First-principles data

low-density amorphous InGaZnO$_4$ (5.24 g/cm³), In atom (bonded to 5 O; to 4 O without the defect; 2.88 Å from the defect) at interstitial H (charge -1; as a hydroxyl; nearest metals Ga at 2.6 Å, In at 2.7 Å, In at 2.7 Å, In at 2.9 Å and Zn at 3.0 Å) / r2SCAN meta-GGA (remark: not checked against measurements; a learned potential made the glass; metals trap two of the electrons, and in HSE06 such forms are almost never as stable as charge +1; includes a lasting rearrangement of the glass; without the cell's charged background, about 0.2 eV higher per unit of positive charge; with the core hole its sign may differ) / initial-state In 1s binding-energy shift (relative to its element's mean in the defect-free film): 0.40 eV / initial-state In 1s binding-energy shift (relative to the same atom without the defect): 0.05 eV